Simulation summary

[HSE06 ΔSCF on r²SCAN+rVV10 geometries] bare, unpassivated (-111) surface of the monoclinic polymorph of HfO2, surface Hf atom (bonded to 6 O, and to O of the adsorbate; 1.3 Å below the adsorbate-free surface's top heavy atom) beside the adsorbed product of the step MoO2Cl2 → MoO2Cl* + Cl*, coverage 0.76 per nm² (remark: its lab check passed, but had no case like this; the product may have lower forms; less sure for a transition metal in a compound): hafnium 4f7/2 core-electron binding energy shift (ΔCEBE) from the same level in the substrate = 0.25 eV
[PBEsol ΔSCF on r²SCAN+rVV10 geometries] amorphous Si3N4 (NH2: 4.3 nm⁻², NH: 4.3 nm⁻²), Hf atom (in Cl3Hf; bonded to 3 Cl, and to 3 N of the surface) of the adsorbed product of the step N-H* + HfCl4 → N-HfCl3* + HCl, coverage 0.86 per nm² (remark: not checked against measurements; one small patch, and a learned potential made the glass; the surface is metastable, as it has a lower form; the product may have lower forms; less sure, as electrons probably drifted into a level that the hole pulls down; less sure for a transition metal in a compound): EB(Hf 4f7/2) − EB(Hf 4f7/2 of Hf bonded to 4 Cl in gas-phase HfCl4) = -3.47 eV